At the r2SCAN+U level, Sm7ScMo6O30 in No. 148 (temperature: 300) shows a κ_ph ∥ c (300 K, BTE, r2SCAN with Hubbard U) of 1.62 W m⁻¹ K⁻¹.

At the r2SCAN+U level, CsNi2CoO6 in P-31m (temperature: 300) shows a κ_ph ∥ c (300 K, BTE, r2SCAN with Hubbard U) of 1.33 W m⁻¹ K⁻¹.